Calculations on tetragonal platinum vanadium oxide PtVO4 [I41md, #109] with HSE06 (remark: without scattering by spins) yield a κ_lat (a axis, 300 K, HSE06 BTE) of 18.72 W m⁻¹ K⁻¹, a b-axis lattice thermal conductivity at room temperature (HSE06, phonon BTE) of 18.72 W m⁻¹ K⁻¹, a BTE-predicted c-direction phonon thermal conductivity κph at room temperature in HSE06 of 28.15 W m⁻¹ K⁻¹, a HSE06-BTE average κ_lat at room temperature with no isotope scattering of 21.92 W m⁻¹ K⁻¹ and a phonon thermal conductivity in the direction of highest conductivity at room temperature from HSE06 Boltzmann transport calculations of 28.15 W m⁻¹ K⁻¹.
With r2SCAN, we obtain for triclinic Co(C6H6O2N4S)2(NO3)2(001) [P-1, #2] an E_surf of 0.06 J/m2.
With r²SCAN+rVV10, we obtain for trigonal LiSb4Te7 [P3m1, #156] a Drude plasma frequency for E ∥ a of 1.65 eV, a ħω_p,b of 1.65 eV, an intraband plasma frequency for c-axis polarisation of 1.07 eV and a plasma frequency maximized over polarization directions of 1.65 eV.
Calculations on Co5Ga6 [Immm] with PBEsol yield a compression modulus of 178 GPa.
With AMSET without the carriers' screening of phonons (r²SCAN's bands fitted to HSE06's, with spin-orbit coupling), we obtain for Ca3SbN [Pm-3m] a relative contribution of polar optical phonons to hole scattering in the pure crystal at 600 K of 99 %, a thermoelectric power factor (PF) anisotropy ratio, best/worst axis, with hole doping optimized for the best axis (AMSET, T = 600 K) of 1.0, a p-type PF_max (AMSET, best axis, 600 K) of 5.7 μW/(cm K²), a hole conductivity σp from AMSET (10¹⁹ holes/cm³, 600 K) of 70 S/cm and an AMSET-calculated mobility at 600 K for a hole concentration of 10¹⁹ cm⁻³ of 44 cm2/V·s.
With HSE06, we obtain for orthorhombic scandium indium sulfide ScInS3 [Cmc21, #36] a calculated energy band gap of 2.98 eV.
Calculations on orthorhombic Zr5Si2Sb2 [Cmce, #64] with r²SCAN, from the Fermi surface yield a ⟨ωp⟩ of 1.99 eV.
Calculations on W2Tc3Al [P4/mmm] with the Boltzmann equation for a metal (r²SCAN, scaled by Ziman's formula, with PBEsol's spin-orbit correction) yield a phonon contribution to the resistivity at 77 K from Ziman's formula with the r2SCAN functional and any spin-orbit coupling (SOC) correction of 2.60 μΩ-cm.
Calculations on monoclinic barium europium niobium oxide Ba2EuNbO6 [C2/m, #12] with Boltzmann equation in r²SCAN (remark: without scattering by spins) yield a lattice thermal conductivity anisotropy κ_max/κ_min at room temperature (r2SCAN) of 1.06, a r2SCAN phonon thermal conductivity κph in the direction of poorest heat conduction at room temperature of 1.36 W m⁻¹ K⁻¹ and a direction-averaged lattice contribution to the thermal conductivity at room temperature from Boltzmann transport theory at the r2SCAN level of 1.40 W m⁻¹ K⁻¹.
With r²SCAN+U, of the electrons alone, at long wavelengths, we obtain for triclinic lutetium tungsten oxide LuWO4 [P-1, #2] a birefringence magnitude of 0.505 and an index of refraction of 2.382.
Calculations on tetragonal intermetallic Li3Ag2 [P4/mmm, #123] with r²SCAN+rVV10 yield a calculated density of 4.87 g/cm³, a formation energy with respect to competing phases of 22 meV/atom, a cohesive energy Ec of 2.34 eV per atom and an electronic DOS g(EF) of 0.32 per eV per atom.
Calculations on orthorhombic In2Ge3Bi2 [Pnnm, #58] with r²SCAN+rVV10 yield a calculated density of 7.62 g/cm³, a formation energy with respect to competing phases of 241 meV/atom, a cohesive energy Ec of 3.01 eV per atom and an electronic DOS g(EF) of 0.43 per eV per atom.
With r²SCAN+U, we obtain for monoclinic Li4NiFe3P4O16 [Pm, #6] a minimum optical phonon frequency at q = 0 of 94 cm^-1.
Calculations on trigonal sodium hafnium telluride NaHf3Te6 [P-3m1, #164] with optB86b-vdW yield a calculated density of 7.61 g/cm³, a formation energy with respect to competing phases of 0 meV/atom and an electronic DOS g(EF) of 0.34 per eV per atom.
Calculations on pyrochlore Ru2Lu2O7 (gap: own, wavelength: 248, period: 100, width: 30, height: 150) with Meep, on r²SCAN yield a WGP extinction ratio at 248 nm of 18.3 dB and a TM transmittance of the wire-grid polarizer at 248 nm of 55 %.
With r²SCAN+U, we obtain for tetragonal CrGaSbO6 [P42nm, #102] (remark: the magnetic order is undecided) a net magnetic moment μ of 0.00 μ_B/atom.